Simulation summary

Task: estimate the r²SCAN+rVV10 result for Sn_S in ordered GeSe₀.₂₅S₀.₇₅ (P1̄, #2) (chemically ordered alloy, 2i site, 3 Ge neighbors, mean bond length 2.43 Å) (remark: this charge state isn't settled).
Answer: nearest-neighbour distance d_NN of Sn (neighbour: Ge), charge -1 2.66 Å, off-centre displacement of the Sn atom at charge -1 0.19 Å, nearest-neighbour distance d_NN of Sn (neighbour: Ge), charge -2 2.64 Å and off-centre displacement of the Sn atom at charge -2 0.15 Å